First-principles data

Formula	Case	Method	Remark	Adsorption energy, with more negative values meaning stronger binding [eV]
CH₃(ads) on Rh(111) with an initial EtCp coverage of 1.9 per nm²	slab area 1.57 × 10⁻¹⁴ cm² per cell	r2SCAN+rVV10//rev-vdW-DF2	the same calculation in rev-vdW-DF2 missed its lab check on clean surfaces; the slab's lower magnetic state isn't used	-1.92